Simulation summary

compound & space group & theory & remark & bulk modulus [GPa] \\
\hline
Pt3Au2 & R-3m & PET-OMat-S (machine-learned potential) & - & 193 \\
Y3RuGa3Ge2 & P-62m & PET-OMAD-S (machine-learned potential) & - & 90 \\
ScTi4Rh5 & P4/mmm & PET-MAD-S 1.6 (machine-learned potential) & - & 155 \\
Ta2W2VC5 (tantalum tungsten vanadium carbide) & I4/mmm & PET-OMAD-S (machine-learned potential) & - & 312 \\
Mg3RuPd2InGe2 & Amm2 & r2SCAN & - & 105 \\
ordered PbSe0.25Te0.75 & Cmmm & r2SCAN & - & 44 \\
RuRh2Co & P4/mmm & r2SCAN & doubtful & 255 \\
Cu3VSSe3 & R3m & PBEsol & - & 44 \\
Sc6Sb5Se & C2/m & PET-OMAD-S (machine-learned potential) & - & 69 \\
MgAu7Al2 & I4/mmm & PET-MAD-S 1.6 (machine-learned potential) & - & 103 \\
CoNiCu2 & P-6m2 & EAM (force field) & - & 132 \\
AuAsTe & P21/c & PBEsol & - & 52 \\